compound & theory & remark & reaction energy (each species adsorbed separately) [eV] \\
\hline
decomposition of surface-bound C2H2 to 2 surface-bound CH fragments on the Ru(10-11) facet & optB88-vdW//rev-vdW-DF2 & not checked against measurements & -1.14 \\
H loss from cyclo[C(CH2CH3)CH2CH2CH2CH2CH2]* to the surface, giving cyclo[C(CH2CH3)CH2CH2CH2CH2CH]* + H*, on Mo(111) & rev-vdW-DF2 & not checked against measurements & -0.51 \\